First-principles data

r2SCAN + T-matrix and Boltzmann transport run on wurtzite InN (P63mc), Sb on In's site, charge +2, no free-carrier scattering, 1e20 defects/cm³, averaged over directions (remark: this method missed its lab check on dopants that give free carriers; the defect's scattering is probably a little low) finished: reduction of the lattice thermal conductivity at 300 K = 33 %, added thermal resistivity at 300 K = 4.1 m K/kW
PBEsol (partly with r2SCAN force constants) + T-matrix and Boltzmann transport run on MgO (Fm-3m, #225), Se_O, N_defect = 1E+20 cm-3, zero defect charge (remark: the same calculation in r2SCAN missed its lab check) finished: reduction of the lattice thermal conductivity at 300 K = 32 %, added thermal resistivity at 300 K = 8.6 m K/kW
r2SCAN + T-matrix and Boltzmann transport run on α-Al2O3 (R-3c, #167), Li_Al, defects of charge -2 at 1×10²⁰ cm⁻³, no scattering by free electrons or holes, mean over crystal directions (remark: this method missed its lab check on dopants that give free carriers; the defect's scattering is probably a little low) finished: reduction of the lattice thermal conductivity at 300 K = 11 %, added thermal resistivity at 300 K = 3.1 m K/kW
PBEsol (partly with r2SCAN force constants) + T-matrix and Boltzmann transport run on diamond cubic Si (Fd-3m), Ga on Si's site, charge -1, no free-carrier scattering, 1e20 defects/cm³ (remark: the same calculation in r2SCAN missed its lab check on dopants that give free carriers) finished: reduction of the lattice thermal conductivity at 300 K = 38 %, added thermal resistivity at 300 K = 4.7 m K/kW
r2SCAN + T-matrix and Boltzmann transport run on ZnInGaO4 (R3m, #160), O vacancy, ordered cell, site: O (nearest neighbors 1 Ga, 3 Zn), charge state: +2, defect conc.: 1e20 cm^-3, carrier scattering excluded, directional avg. (remark: this method missed its lab check on dopants that give free carriers; the defect's scattering is probably a little low; the real, disordered material conducts heat much less well; probably a little high, from the phonon mesh; a lower structure may have been missed; this charge state may not be the stable one) finished: reduction of the lattice thermal conductivity at 300 K = 26 %, added thermal resistivity at 300 K = 14 m K/kW
HSE06 (partly with r2SCAN force constants) + T-matrix and Boltzmann transport run on 4H-SiC, Ru_Si, 4H, Si(h) site, neutral defects at 1×10²⁰ cm⁻³, directionally averaged (remark: the same calculation in r2SCAN missed its lab check; from a small supercell, whose images affect the defect strongly) finished: reduction of the lattice thermal conductivity at 300 K = 61 %, added thermal resistivity at 300 K = 3.3 m K/kW
r2SCAN + T-matrix and Boltzmann transport run on wurtzite AlN (P6_3mc, #186), P_N, charge state 0, defect concentration 1×10²⁰ cm⁻³, orientational average (remark: this method missed its lab check) finished: reduction of the lattice thermal conductivity at 300 K = 45 %, added thermal resistivity at 300 K = 2.4 m K/kW
PBEsol (partly with r2SCAN force constants) + T-matrix and Boltzmann transport run on c-BN, F_i, N_defect = 1e20 cm^-3, charge state -1, free-carrier scattering omitted (remark: the same calculation in r2SCAN missed its lab check on dopants that give free carriers; the defect's scattering is probably a little low) finished: reduction of the lattice thermal conductivity at 300 K = 58 %, added thermal resistivity at 300 K = 1.6 m K/kW
HSE06 (partly with r2SCAN force constants) + T-matrix and Boltzmann transport run on wurtzite BeO (P6_3mc, #186), In_Be, defects of charge -1 at 1×10²⁰ cm⁻³, no scattering by free electrons or holes, mean over crystal directions (remark: the same calculation in r2SCAN missed its lab check on dopants that give free carriers; the defect's scattering is probably a little low; from a small supercell, whose images affect the defect strongly) finished: reduction of the lattice thermal conductivity at 300 K = 72 %, added thermal resistivity at 300 K = 6.7 m K/kW
HSE06 (partly with r2SCAN force constants) + T-matrix and Boltzmann transport run on cubic AlAs, Mg_i, N_defect = 1e20 cm^-3, charge state +2, free-carrier scattering omitted (remark: the same calculation in r2SCAN missed its lab check on dopants that give free carriers; the defect's scattering is probably a little low) finished: reduction of the lattice thermal conductivity at 300 K = 48 %, added thermal resistivity at 300 K = 9.1 m K/kW
HSE06 (partly with r2SCAN force constants) + T-matrix and Boltzmann transport run on corundum-type Ga2O3, Y_Ga, charge state 0, defect concentration 1×10²⁰ cm⁻³, orientational average (remark: the same calculation in r2SCAN missed its lab check) finished: reduction of the lattice thermal conductivity at 300 K = 10 %, added thermal resistivity at 300 K = 7.8 m K/kW
HSE06 (partly with r2SCAN force constants) + T-matrix and Boltzmann transport run on cubic BAs (F-43m), Si on B's site, charge +1, no free-carrier scattering, 1e20 defects/cm³ (remark: the same calculation in r2SCAN missed its lab check on dopants that give free carriers) finished: reduction of the lattice thermal conductivity at 300 K = 81 %, added thermal resistivity at 300 K = 2.6 m K/kW